DFT results

Formula, System, Theory, Remark, Result
Si(110) slab with H atoms on the remaining surface sites, "band of the Si-H stretch of SiH bonded to three Si (2 modes per cell) at the reacting site after the step SiH2Cl* → SiH* + HCl(g) (at two bonded surface atoms (Si-SiH2Cl and Si-H)), 1.3 nm² surface cell", r2SCAN+rVV10, the product may have lower forms, harmonic wavenumber of the band's lowest mode 2138 cm-1; harmonic wavenumber of the band's highest mode 2167 cm-1
"free-standing wz-ZnO(11-20) (bulk space group P6_3mc, thickness of 6 cation layers)", uncovered surfaces, r2SCAN+rVV10, not checked against measurements; the k-mesh can miss a band edge, ionisation energy (mean of both faces) 6.28 eV; electron affinity (mean of both faces) 4.63 eV; calculated band gap (counting any surface states) 1.65 eV